Simulation summary

Calculations on IrCp(CO)2 adsorbed on Ir(211) precovered with 7.7 CO per nm² (1.82 nm² cell) with rev-vdW-DF2 (remark: an adsorbate's ring lies on the surface, and has nearly left its metal; an adsorbed state may be short-lived) yield a net QTAIM charge on the adsorbate of -0.05 e, a change in work function due to adsorption of -0.31 eV and a highest-frequency harmonic mode of the adsorbate of 3114 cm-1.
With rev-vdW-DF2, we obtain for CHOH on the (321) surface of molybdenum precovered with 9.0 CO species per nm² (supercell area of 1.11 nm²) (remark: the layer rearranges into a higher form than its reference, and a lower one may exist; the layer has a lower arrangement that the search missed; the search may have missed a lower arrangement of the layer) a net QTAIM charge on the adsorbate of -0.62 e, a change in work function due to adsorption of -0.53 eV and a highest-frequency harmonic mode of the adsorbate of 3481 cm-1.